CaAu [Cmcm]
functional: the RPA on the bulk modulus (on r2SCAN's orbitals)
RPA bulk modulus: 53 GPa

Y5Mg24 [I-43m]
functional: GGA-PBEsol
mass per unit volume: 2.44 g/cc
energy relative to the most stable decomposition products: 7 meV atom⁻¹
density of states at the Fermi level: 0.70 per eV per atom

Ag2Ga2SeS3 [C2]
functional: a photovoltaic cell's simulation (drift-diffusion, with HSE06's gap and AMSET on r2SCAN's bands)
laser power converter efficiency at a wavelength of 405 nm: 44.4 %
FF (laser, λ = 405 nm): 87 %
short-circuit responsivity under a 405 nm laser: 326 mA/W
Voc under 405 nm laser irradiation: 1.57 V

Y3Fe4Al2 [P-1]
functional: r²SCAN
net spin moment: 0.00 μB/atom

antifluorite K2O [Fm-3m]
functional: diffusion Monte Carlo on cohesion (with LDA's fixed nodes)
DMC cohesive energy: 2.72 eV/atom
measured: cohesive energy = 2.72 eV per atom (heats of formation)

inverse perovskite LiBaF3
functional: r²SCAN
mass per unit volume: 5.29 g/cc
energy relative to the most stable decomposition products: -18 meV atom⁻¹
cohesive energy per atom: 5.05 eV/atom
measured: density = 5.24 g/cm³ (single crystal)

clinokurchatovite CaMgB2O5
functional: r²SCAN
mass per unit volume: 3.01 g/cc
energy relative to the most stable decomposition products: -8 meV atom⁻¹
cohesive energy per atom: 6.34 eV/atom

CdCN2 [R-3m]
functional: r²SCAN
formation energy from the elements: -0.02 eV/atom

Cs3Mg2H7 [P2_1/m]
functional: r²SCAN
H2 removal energy averaged over the entire H2 content: 1.17 eV per molecule
total releasable H2 content by weight: 1.55 %

Ga2SiS [I-42d]
functional: AFQMC on the volume (with the RPA's size correction)
AFQMC bulk modulus: 73.3 GPa
V0 (AFQMC): 21.37 Å3/atom
AFQMC volume correction: -0.7 %

ordered Sr0.25Ca0.75O [Cmmm]
functional: r²SCAN
mass per unit volume: 3.86 g/cc
energy relative to the most stable decomposition products: 29 meV atom⁻¹
cohesive energy per atom: 5.55 eV/atom

MgHgSi2P4 [I-4]
functional: r²SCAN
cell volume per atom: 21.0 Å3/atom